r2SCAN meta-GGA run on ZnCaF5 (C2/c) finished: electronic DOS in a window of about ±0.4 eV centered on the Fermi energy = 0.555 states/eV per atom
r2SCAN meta-GGA run on Ti6BP2 (P-62m), neutral hydrogen in an interstitial position, cell size N_atoms = 27 finished: electronic DOS in a window of about ±0.4 eV centered on the Fermi energy = 0.420 states/eV per atom
r2SCAN meta-GGA run on Sn2Rh3Sc2 (R3m), silicon at the tin position (11-fold site), 1 of 8 replaced finished: electronic DOS in a window of about ±0.4 eV centered on the Fermi energy = 0.401 states/eV per atom
PET-OMat-S+D3(BJ) (machine-learned potential) run on ordered Hf0.5Zr0.5S0.5Se1.5 (Cm), 2D form, 3-layer finished: cleavage energy = 0.44 J/m^2
HSE06 hybrid DFT run on SiBi4Te7 (P-3m1), antimony at the bismuth position (site 1 of 2), 1 of 16 replaced (remark: doubtful: it includes the strain energy of another functional's geometry) finished: substitutional energy = 0.27 eV
DFT (PBEsol) run on BaMg6Ag4 (P-6m2) finished: volume per atom = 22.2 Å3/atom
HSE06 hybrid DFT run on VNiO4(001) surface (C2/m), 12.0 Å thick (remark: doubtful) finished: ionisation energy = 7.00 eV
DFT (PBEsol) run on CsKZnSn (P21/m) finished: a-axis length = 6.496 angstrom, b = 6.398 angstrom, lattice parameter c = 7.688 angstrom
DFT (PBEsol) run on AuPdSrAsSb (P4/nmm) finished: electronic DOS in a window of about ±0.4 eV centered on the Fermi energy = 0.395 states/eV per atom
r2SCAN meta-GGA run on Sc2Pd2Ga (Immm), (100) surface, 8.5 Å film finished: calculated band gap E_g = 0.00 eV
DFT (PBEsol) run on ZnRhY(10-10) surface (P-62m), 18.3 Å thick finished: surface energy σ = 1.52 J/m^2
HSE06 hybrid DFT run on Bi3La4Te (I4/mmm) finished: electronic DOS in a window of about ±0.4 eV centered on the Fermi energy = 0.273 states/eV per atom
DFT (PBEsol) run on AlCu3Nb2(10-10) surface (P63/mmc), 4.3 Å thick finished: workfunction = 4.05 eV
r2SCAN meta-GGA run on Fe3V2Si(10-10) surface (P63/mmc), 4.0 Å thick (remark: doubtful) finished: workfunction = 4.21 eV
optB88-vdW run on NbTaC (P3m1) finished: electronic DOS in a window of about ±0.4 eV centered on the Fermi energy = 0.393 states/eV per atom
r2SCAN meta-GGA run on Pd2Ti (I4/mmm), vanadium at the palladium position, 1 of 18 replaced finished: substitutional energy = 0.97 eV
DFT (PBEsol) run on Ti2Ni3Cu3 (R32), neutral Ni-on-Ti antisite, 32-atom cell finished: electronic DOS in a window of about ±0.4 eV centered on the Fermi energy = 0.593 states/eV per atom
HSE06 hybrid DFT run on W4NbTa2 (Cm), vanadium at the tantalum position (8-fold site), 1 of 8 replaced (remark: doubtful: it includes the strain energy of another functional's geometry) finished: substitutional energy = 0.07 eV
DFT (PBEsol) run on PbS(11-20) surface (P63/mmc), 6.1 Å thick finished: mean nearest-neighbor separation = 2.853 angstrom, slab thickness d between the centres of the outermost atoms = 3.775 angstrom, shortest interatomic distance d_min = 2.836 angstrom
DFT (PBEsol) run on zinc-blende MgSe (F-43m), tellurium at the magnesium position, 1 of 27 replaced finished: substitutional energy = 3.84 eV
r2SCAN meta-GGA run on Hf3Fe2In (P4/mmm), neutral Hf-on-Fe antisite, 24-atom cell, from the pure elements (remark: doubtful: it includes the strain energy of another functional's geometry) finished: ΔE_f = 2.82 eV
HSE06 hybrid DFT run on Y5NiPb3 (P63/mcm) finished: electronic DOS in a window of about ±0.4 eV centered on the Fermi energy = 0.528 states/eV per atom
DFT (PBEsol) run on Sr2LaSc3Sn2O12 (R3) finished: ΔE_f = -2.96 eV per atom
WC run on LaVO4 (I41/a), (001) surface, 5.9 Å film (remark: doubtful: it includes the strain energy of another functional's geometry) finished: surface energy σ = 0.70 J/m^2